Computed values

crystal, space group, system, functional, result
CaSb, P-62m, -, r2SCAN, average vacancy-set energy 1.41 eV
YAuO₃, Pbcm, Vac(O)⁰ center, r2SCAN, vacancy-induced change in total magnetic moment 0.00 Bohr magnetons
ScZr₂Al(113) surface, P4/mmm, -, r2SCAN, surface formation energy 1.77 J m⁻²
Ta7Fe6, R-3m, (01-15) surface, r2SCAN, work function φ 4.06 eV